Relaxed structures from a DFT study of a Ge dangling bond (backed by two Ge and one O) near the interface of Al2O3 on Ge(001)

They can include metastable forms and reference structures, such as a clean host or a free molecule. Learned potentials proposed many of the starting structures, and made any amorphous part.

A reaction's end (Al52Ge96H4O90, charge +1, net moment 1 μB), relaxed in r2SCAN:
242
Lattice="11.3521 0 0 0 11.3521 0 0.9681 0.4424 29.8057" pbc="T T T"
O 8.524 8.75 0.089
Ge 5.015 10.573 0.408
Ge 2.064 1.959 0.518
Ge 4.4 4.232 0.474
Ge 7.483 1.425 0.678
Ge 10.592 4.88 0.715
Ge 1.075 6.542 0.804
Ge 7.463 7.446 0.825
Ge 9.88 9.71 0.871
Ge 3.357 0.32 1.888
Ge 5.979 2.94 1.917
Ge 0.299 3.042 1.909
Ge 3.08 5.745 1.952
Ge 5.829 8.802 1.967
Ge 8.853 5.856 2.095
Ge 0.248 8.476 2.072
Ge 8.777 0.068 2.19
Ge 1.76 10.128 3.211
Ge 4.469 7.261 3.324
Ge 10.287 1.563 3.378
Ge 7.344 4.415 3.363
Ge 4.637 1.6 3.493
Ge 1.76 4.314 3.456
Ge 7.331 10.008 3.53
Ge 10.189 7.237 3.613
Ge 0.366 0.141 4.772
Ge 8.806 2.984 4.781
Ge 5.936 5.861 4.777
Ge 3.085 8.69 4.76
Ge 5.983 0.138 4.91
Ge 3.163 2.953 4.902
Ge 0.317 5.752 4.87
Ge 8.771 8.655 4.969
Ge 4.563 4.434 6.248
Ge 1.701 7.25 6.23
Ge 4.52 10.058 6.237
Ge 10.255 10.114 6.243
Ge 1.735 1.527 6.279
Ge 7.422 1.572 6.266
Ge 10.22 4.367 6.252
Ge 7.346 7.207 6.297
Ge 8.843 0.163 7.691
Ge 0.285 2.959 7.673
Ge 5.981 2.999 7.667
Ge 3.133 5.841 7.663
Ge 8.807 5.79 7.677
Ge 0.279 8.654 7.666
Ge 5.936 8.66 7.68
Ge 3.142 11.462 7.693
Ge 4.567 1.553 9.089
Ge 10.241 1.569 9.119
Ge 1.71 4.402 9.078
Ge 7.411 4.381 9.095
Ge 4.535 7.246 9.091
Ge 10.211 7.228 9.099
Ge 1.705 10.058 9.075
Ge 7.386 10.079 9.081
Ge 6.005 0.164 10.536
Ge 3.103 2.946 10.505
Ge 8.807 2.968 10.537
Ge 5.989 5.829 10.464
Ge 11.651 5.818 10.53
Ge 3.099 8.647 10.499
Ge 8.786 8.655 10.525
Ge 11.676 11.495 10.498
Ge 4.568 4.398 11.818
Ge 10.258 4.352 11.939
Ge 7.35 7.221 11.945
Ge 4.511 10.082 11.866
Ge 10.235 10.114 11.876
Ge 1.7 1.523 11.986
Ge 7.435 1.561 12.004
Ge 1.701 7.269 11.962
Ge 5.939 3.039 13.314
Ge 3.177 5.779 13.256
Ge 8.837 5.79 13.319
Ge 5.87 8.674 13.307
Ge 11.567 2.872 13.445
Ge 11.622 8.764 13.35
Ge 3.142 11.437 13.396
Ge 8.949 11.514 13.413
Ge 1.807 4.315 14.639
Ge 7.36 10.09 14.603
Ge 4.653 1.49 14.732
Ge 4.472 7.213 14.748
Ge 10.198 7.308 14.689
Ge 7.463 4.333 14.759
Ge 1.637 10.153 14.904
Ge 10.137 1.634 15.115
Ge 11.765 5.878 15.835
Ge 6.441 0.473 15.993
Ge 6.269 6.064 15.994
Ge 8.562 8.581 16.035
Ge 3.112 2.796 16.107
Ge 2.765 8.357 16.167
Ge 7.879 2.483 16.403
Ge 0.575 0.453 16.582
O 7.473 7.241 16.668
O 1.494 7.056 16.829
H 11.04 5.184 17
O 1.768 1.914 17.088
O 6.369 3.139 17.372
O 9.099 9.512 17.381
H 5.933 11.527 17.394
O 3.577 9.135 17.464
O 3.584 3.552 17.646
O 5.778 5.852 17.717
O 8.694 2.318 18.057
O 11.709 11.004 18.087
O 6.468 9.15 18.188
Al 5.237 4.232 18.404
Al 1.834 3.153 18.58
Al 0.991 6.756 18.601
Al 6.591 7.352 18.56
Al 4.776 9.177 18.692
O 1.687 5.087 18.81
Al 7.042 2.408 18.997
O 11.402 3.059 18.979
Al 8.35 9.371 18.993
O 5.774 1.266 19.207
O 1.271 8.332 19.183
O 10.748 6.206 19.332
O 8.137 7.576 19.389
Al 11.695 9.78 19.393
Al 9.863 2.215 19.544
O 5.05 7.677 19.577
O 6.593 3.953 19.722
O 4.358 4.78 19.831
O 10.06 9.162 19.834
O 4.447 10.395 19.926
Al 11.191 4.577 20.041
O 7.699 10.653 20.046
O 2.488 3.007 20.226
Al 6.014 11.289 20.223
Al 2.703 4.924 20.344
Al 9.782 7.433 20.334
O 8.101 1.889 20.356
O 10.254 0.689 20.552
O 9.763 3.733 20.687
O 1.351 10.698 20.697
Al 5.619 4.422 21.142
O 2.95 6.575 21.088
Al 3.089 10.476 21.093
O 1.054 4.965 21.287
Al 4.523 7.497 21.274
Al 8.533 11.657 21.359
Al 8.41 3.113 21.624
Al 11.608 0.439 21.657
O 5.651 6.122 21.698
O 11.164 7.379 21.721
O 8.772 6.968 21.817
Al 2.716 2.385 21.876
Al 1.393 6.614 21.935
O 3.444 0.651 22.02
O 3.506 8.989 22.004
O 6.262 11.527 21.993
O 4.562 3.294 22.063
O 6.238 8.509 22.11
O 0.956 1.895 22.323
O 7.255 4.203 22.342
Al 7.069 6.975 22.287
O 8.816 1.661 22.583
O 8.492 10.329 22.681
Al 4.904 0.601 23.067
Al 10.033 7.097 23.059
Al 6.755 9.861 23.12
O 11.26 10.882 23.157
O 2.568 3.248 23.497
O 1.715 6.705 23.597
Al 4.29 3.458 23.814
Al 3.846 9.063 23.76
O 5.106 10.375 23.87
O 7.392 6.434 23.955
Al 9.749 10.242 23.98
Al 0.889 2.689 24.053
Al 7.109 4.577 24.105
O 10.38 5.778 24.233
O 9.996 8.448 24.183
O 4.824 1.828 24.319
Al 8.86 1.826 24.297
O 10.287 2.889 24.439
O 4.438 7.595 24.381
O 5.302 4.768 24.525
O 7.368 2.754 24.586
O 2.58 10.008 24.641
Al 1.039 10.903 24.558
Al 12.128 5.916 24.73
O 7.135 9.114 24.843
O 9.018 11.56 25.008
O 1.311 1.224 25.051
O 0.871 4.231 25.188
Al 9.931 4.397 25.402
Al 4.903 6.338 25.433
Al 7.645 7.461 25.376
O 11.212 10.059 25.589
O 8.152 4.71 25.683
Al 10.722 8.247 25.946
Al 5.166 1.468 26.062
O 12.018 6.967 26.151
O 6.571 11.729 26.195
Al 7.296 3.239 26.343
Al 6.417 9.969 26.279
O 9.047 7.63 26.416
Al 3.24 10.134 26.365
O 3.718 0.566 26.459
O 6.34 6.88 26.472
Al 2.118 1.428 26.749
O 2.766 3.081 26.652
O 3.774 5.869 26.715
Al 8.387 11.673 26.747
O 5.641 2.985 26.83
O 8.5 2.144 26.94
Al 0.916 3.829 26.964
O 2.759 8.496 26.968
O 4.877 9.592 26.971
O 10.452 4.047 27.059
O 1.691 10.96 27.231
Al 2.151 6.818 27.27
O 7.91 9.954 27.336
Al 11.261 10.566 27.437
O 11.939 2.156 27.494
Al 3.484 4.328 27.598
O 9.98 11.737 27.589
O 10.712 8.9 27.665
Al 10.142 2.269 27.77
O 1.79 5.071 27.875
Al 8.981 8.658 27.944
Al 6.397 6.82 28.277
Al 3.89 8.61 28.434
O 6.248 5.181 28.873
O 8.006 7.45 28.903
H 5.542 10.539 28.856
O 2.615 1.352 28.997
O 2.559 7.315 28.975
Al 2.138 11.031 28.995
O 5.255 7.784 29.081
H 10.969 5.051 29.151
O 11.772 10.792 29.311
O 9.625 2.597 29.445
O 3.967 3.761 29.367
O 3.3 9.911 29.466
O 7.321 0.747 29.669

A reaction's end (Al52Ge96H4O90, charge +1, net moment 1 μB), relaxed in r2SCAN:
242
Lattice="11.3521 0 0 0 11.3521 0 0.9681 0.4424 29.8057" pbc="T T T"
O 8.521 8.746 0.086
Ge 5.014 10.572 0.405
Ge 2.059 1.956 0.516
Ge 4.396 4.23 0.479
Ge 7.476 1.422 0.679
Ge 10.587 4.876 0.714
Ge 1.07 6.537 0.806
Ge 7.458 7.442 0.827
Ge 9.877 9.706 0.874
Ge 3.353 0.316 1.882
Ge 5.972 2.932 1.911
Ge 0.289 3.033 1.902
Ge 3.074 5.738 1.949
Ge 5.822 8.797 1.96
Ge 8.846 5.85 2.092
Ge 0.237 8.467 2.069
Ge 8.769 0.063 2.182
Ge 1.755 10.119 3.208
Ge 4.464 7.255 3.323
Ge 10.279 1.553 3.377
Ge 1.752 4.301 3.449
Ge 7.336 4.407 3.36
Ge 4.632 1.591 3.491
Ge 7.326 9.998 3.526
Ge 10.184 7.224 3.614
Ge 0.359 0.131 4.764
Ge 8.796 2.973 4.772
Ge 5.931 5.853 4.768
Ge 3.08 8.683 4.753
Ge 5.978 0.125 4.898
Ge 3.153 2.94 4.888
Ge 0.313 5.737 4.858
Ge 8.763 8.643 4.957
Ge 4.549 4.425 6.234
Ge 10.213 4.354 6.246
Ge 1.696 7.235 6.221
Ge 4.517 10.05 6.235
Ge 10.248 10.098 6.235
Ge 1.729 1.516 6.274
Ge 7.41 1.56 6.26
Ge 7.341 7.198 6.294
Ge 5.96 2.987 7.644
Ge 3.129 5.831 7.65
Ge 0.269 8.629 7.647
Ge 8.833 0.146 7.671
Ge 0.275 2.942 7.661
Ge 8.806 5.781 7.662
Ge 5.931 8.649 7.671
Ge 3.138 11.454 7.681
Ge 1.701 10.032 9.049
Ge 4.555 1.549 9.088
Ge 10.229 1.546 9.105
Ge 1.699 4.393 9.064
Ge 7.387 4.375 9.062
Ge 4.531 7.234 9.087
Ge 10.207 7.21 9.103
Ge 7.382 10.068 9.076
Ge 5.99 5.821 10.448
Ge 6 0.157 10.519
Ge 3.086 2.948 10.493
Ge 8.764 2.944 10.485
Ge 11.654 5.796 10.53
Ge 3.093 8.635 10.479
Ge 8.78 8.636 10.514
Ge 11.66 11.445 10.462
Ge 4.568 4.389 11.812
Ge 1.697 1.468 11.942
Ge 10.194 4.333 11.894
Ge 7.355 7.205 11.944
Ge 4.51 10.073 11.851
Ge 10.219 10.09 11.881
Ge 7.419 1.558 11.996
Ge 1.688 7.277 11.963
Ge 3.267 5.884 13.222
Ge 11.311 2.605 13.291
Ge 5.933 3.04 13.305
Ge 8.822 5.763 13.327
Ge 5.902 8.697 13.281
Ge 11.627 8.751 13.369
Ge 3.135 11.414 13.377
Ge 8.951 11.523 13.394
H 1.129 3.723 13.859
Ge 7.373 10.099 14.607
Ge 4.665 1.458 14.698
Ge 10.182 7.283 14.701
Ge 7.439 4.325 14.776
Ge 4.52 7.281 14.777
Ge 2.082 4.556 14.875
Ge 1.641 10.159 14.912
Ge 10.09 1.603 15.226
Ge 6.445 0.475 15.994
Ge 11.716 5.875 15.978
Ge 6.272 6.073 16
Ge 8.564 8.581 16.038
Ge 3.184 2.728 16.161
Ge 2.787 8.402 16.173
Ge 7.866 2.497 16.407
Ge 0.585 0.427 16.577
O 7.484 7.242 16.68
O 1.49 7.125 16.842
O 1.772 1.926 17.082
O 6.363 3.148 17.385
O 9.103 9.524 17.375
H 5.927 11.544 17.394
O 3.587 9.19 17.473
O 3.613 3.523 17.685
O 5.778 5.861 17.724
O 8.69 2.326 18.061
O 11.738 10.99 18.09
O 6.475 9.161 18.19
Al 5.252 4.242 18.424
Al 1.832 3.162 18.588
Al 1.013 6.779 18.618
Al 6.596 7.363 18.565
Al 4.785 9.194 18.702
O 1.709 5.1 18.789
Al 7.045 2.41 19.005
O 11.402 3.071 18.976
Al 8.361 9.381 18.994
O 5.786 1.257 19.2
O 1.301 8.338 19.235
O 10.757 6.218 19.315
O 8.144 7.587 19.388
Al 11.714 9.785 19.411
Al 9.862 2.223 19.549
O 5.054 7.689 19.58
O 6.597 3.954 19.736
O 4.365 4.791 19.844
O 10.072 9.167 19.829
O 4.458 10.403 19.942
Al 11.181 4.589 20.034
O 7.71 10.657 20.054
O 2.487 3.02 20.233
Al 6.026 11.293 20.234
Al 2.708 4.934 20.343
Al 9.787 7.441 20.333
O 8.104 1.892 20.363
O 10.261 0.699 20.555
O 9.758 3.744 20.685
O 1.358 10.713 20.709
O 2.955 6.581 21.091
Al 3.096 10.485 21.105
Al 5.624 4.43 21.157
O 1.052 4.983 21.266
Al 4.525 7.505 21.279
Al 8.539 11.663 21.37
Al 8.411 3.119 21.631
Al 11.612 0.451 21.666
O 5.655 6.133 21.703
O 11.16 7.383 21.718
O 8.773 6.973 21.814
Al 2.721 2.395 21.884
Al 1.393 6.627 21.93
O 3.451 0.662 22.026
O 3.509 8.995 22.011
O 6.273 11.541 22
O 4.565 3.299 22.071
O 6.245 8.52 22.113
O 0.96 1.907 22.329
O 7.255 4.21 22.347
Al 7.073 6.985 22.292
O 8.824 1.669 22.589
O 8.5 10.336 22.689
Al 4.912 0.611 23.073
Al 10.032 7.101 23.061
Al 6.762 9.866 23.13
O 11.265 10.892 23.163
O 2.571 3.259 23.504
O 1.711 6.708 23.592
Al 4.293 3.463 23.825
Al 3.85 9.07 23.767
O 5.111 10.382 23.87
O 7.399 6.44 23.958
Al 9.758 10.248 23.99
Al 0.893 2.696 24.063
Al 7.111 4.585 24.112
O 10.38 5.78 24.232
O 10 8.451 24.184
O 4.826 1.834 24.328
Al 8.864 1.832 24.305
O 10.291 2.894 24.444
O 4.44 7.598 24.381
O 5.305 4.776 24.529
O 7.372 2.762 24.587
O 2.583 10.015 24.645
Al 1.043 10.911 24.566
Al 12.128 5.921 24.729
O 7.136 9.117 24.848
O 9.019 11.565 25.013
O 1.315 1.232 25.06
O 0.873 4.238 25.193
Al 9.932 4.403 25.406
Al 4.902 6.344 25.439
Al 7.646 7.464 25.382
O 11.208 10.066 25.589
O 8.153 4.716 25.687
Al 10.721 8.251 25.949
Al 5.168 1.471 26.07
O 12.019 6.973 26.15
O 6.572 11.731 26.199
Al 7.298 3.244 26.347
Al 6.42 9.971 26.287
O 9.049 7.632 26.419
Al 3.241 10.138 26.371
O 3.72 0.57 26.466
O 6.339 6.883 26.475
O 2.766 3.087 26.658
O 3.771 5.874 26.718
Al 2.122 1.433 26.765
O 5.646 2.987 26.833
Al 8.388 11.676 26.754
O 8.504 2.148 26.937
Al 0.915 3.834 26.969
O 2.758 8.5 26.97
O 4.877 9.593 26.971
O 10.452 4.054 27.063
O 1.69 10.962 27.232
Al 2.147 6.824 27.273
O 7.913 9.955 27.34
Al 11.26 10.57 27.443
O 11.938 2.162 27.5
Al 3.478 4.337 27.607
O 9.98 11.741 27.594
O 10.714 8.903 27.666
Al 10.141 2.274 27.777
O 1.785 5.078 27.878
Al 8.983 8.659 27.952
Al 6.395 6.819 28.282
Al 3.886 8.608 28.439
O 6.241 5.181 28.875
O 8.004 7.447 28.903
H 5.539 10.534 28.856
O 2.615 1.351 28.989
O 2.552 7.319 28.977
Al 2.135 11.03 28.999
O 5.252 7.784 29.083
H 10.963 5.048 29.151
O 11.771 10.792 29.314
O 9.619 2.601 29.448
O 3.959 3.763 29.37
O 3.298 9.912 29.469
O 7.318 0.745 29.659
